With SevenNet-0 (machine-learned potential), we obtain for ordered K0.5Li0.5NbO3 (R3) a volume of 16 Å³/atom.

With PET-MAD-S 1.6 (machine-learned potential), we obtain for ordered GaAs0.4Sb0.6 (I-4m2) a volume of 26 Å³/atom.

With DFT (PBEsol), we obtain for Si3Ge2C (Cmc2_1) a volume of 17 Å³/atom.

With hybrid DFT (HSE06), we obtain for Sr2HgAsSb (Cmc2_1) a volume of 31 Å³/atom.

With DFT (PBEsol), we obtain for ordered Hf1.5Ti2.5Zn (Amm2) (remark: doubtful: it relaxed to a cell whose proportions differ from the given one's by over 8%) a volume of 17 Å³/atom.

Calculations on the magnesium gold indium telluride MgAuInTe3 (P1) with MACE-MPA-0+D3(BJ) (machine-learned potential) yield a volume of 33 Å³/atom.

With DFT (PBEsol), we obtain for Sc8Ag4LiMg2Cu (Imm2) a volume of 20 Å³/atom.

With BEEF-vdW, we obtain for the tantalum vanadium tin sulfide TaV2SnS8 (P2/m) a volume of 22 Å³/atom.

Calculations on the In-Ag compound InAg (Pmma) with hybrid DFT (HSE06) yield a volume of 21 Å³/atom.

With DFT (r2SCAN), we obtain for the cobalt zirconium germanide Co2Zr3Ge4 (C2/m) a volume of 16 Å³/atom.

Calculations on YZrAs (P4/nmm) with DFT (r2SCAN) yield a volume of 22 Å³/atom.

With DFT (PBEsol), we obtain for the copper hafnium phosphide CuHfP2 (P4/nmm) a volume of 14 Å³/atom.